Calculated properties

Q: What does r²SCAN give for N substituting for C in SrHfB2C2 (space group P-3m1) (1 in 8)?
A: The lattice constant a is 2.960 Å, the unit-cell parameter c is 8.228 Å, the mean dopant–neighbour distance over the 3 closest atoms is 1.749 Å and the relative change in volume per atom is 0.010 %.

Q: What does r²SCAN give for Li_Cu (site 1 of 3) in CoCu5Sn6 (space group R-3) (1 of 20 replaced)?
A: The lattice constant a is 7.080 Å, the unit-cell parameter c is 15.16 Å, the mean dopant–neighbour distance over the 8 closest atoms is 2.686 Å and the relative change in volume per atom is 0.395 %.

Q: What does HSE06 give for Au_Ge in beta-Ge3N4 (1 of 18 replaced)?
A: The lattice constant a is 7.956 Å, the unit-cell parameter c is 3.093 Å and the relative change in volume per atom is 0.234 %.

Q: What does r²SCAN give for Cr_V in Li3VOF5 (space group P1) (1 of 4 replaced)?
A: The lattice constant a is 4.914 Å, the b lattice parameter is 4.950 Å, the unit-cell parameter c is 5.153 Å, the mean separation between the doped site and its nearest neighbour (NN) is 1.665 Å and the relative change in volume per atom is -0.113 %.

Q: What does r2SCAN+D3(BJ) give for Zn substituting for In in InGa5S6 (space group P3m1) (1 in 4)?
A: The lattice constant a is 3.635 Å, the unit-cell parameter c is 23.18 Å, the mean dopant–neighbour distance over the 4 closest atoms is 2.352 Å and the relative change in volume per atom is -1.059 %.

Q: What does r²SCAN give for Zn substituting for Cd (site 4 of 7) in Cd7S6Se (space group P1) (1 in 14)?
A: The lattice constant a is 4.156 Å, the b lattice parameter is 9.276 Å, the unit-cell parameter c is 10.19 Å, the mean dopant–neighbour distance over the 4 closest atoms is 2.368 Å and the relative change in volume per atom is -1.858 %.

Q: What does r²SCAN give for Pt substituting for Au in Ti2VAu (space group P4/mmm) (1 in 8)?
A: The lattice constant a is 3.162 Å, the unit-cell parameter c is 6.289 Å, the mean dopant–neighbour distance over the 14 closest atoms is 2.935 Å and the relative change in volume per atom is -0.585 %.

Q: What does r²SCAN give for W2Al (space group P-3m1)?
A: The lattice constant a is 4.439 Å, the unit-cell parameter c is 2.724 Å, the ρ is 14.10 g cm⁻³, the average nearest-neighbour interatomic distance is 2.684 Å and the shortest interatomic contact is 2.664 Å.